Calculated properties

crystal & symmetry & case & functional & remark & magnetic moment [μB per atom] \\
\hline
Ag2CoSn & Pm & - & PBE & - & 0.39 \\
orthorhombic W2TiVO8 & #71 & - & HSE06 & not the ground state & 0.25 \\
tetragonal Sr2RuNbO6 & #87 & - & revPBE & - & 0.10 \\
Ge2VSbTe5 & P3m1 & -1.5% biaxial strain in the (0001) plane & LDA & - & 0.23 \\
orthorhombic CoNiB & #69 & biaxially strained by -3.6% in the (100) plane & LDA & - & 0.10 \\
orthorhombic NiFeTiO5 & #38 & - & HSE06 & - & 0.05 \\
cubic HfCo2 & #227 & cell parameters taken from TiCo2 & PBE & - & 0.00 \\
Sr2FeGaO5 & Fmmm & - & PBE+U & - & 0.00 \\
MnFePtNi & Cmmm & - & LDA (VWN) & - & 1.47 \\
monoclinic Li2MnFeO4 & #3 & biaxially strained by -1% in the (001) plane & PBE & - & 0.00 \\
orthorhombic RuFe & #65 & - & WC & - & 1.60 \\
Pb2SbVO6 & Amm2 & - & SCAN & - & 0.17 \\
manganese(II) chloride & - & nanosheet, cell parameters taken from CoCl2 & rVV10 & - & 1.67 \\
monoclinic Ag2NiSiO4 & #7 & - & PBE+U & - & 0.25 \\
orthorhombic HfZrVN3 & #44 & - & PBEsol & - & 0.19 \\
hexagonal diiron silicide & #194 & - & PBE & - & 1.22 \\